Q: What does PBEsol give for the (110) surface of ferrite (Fe) (film 22.0 angstroms in thickness)?
A: The magnetic moment per atom is 2.28 Bohr magnetons per atom.

Q: What does PBEsol give for Ca2HfRuO6 [I4/m]?
A: The magnetic moment per atom is 0.20 Bohr magnetons per atom.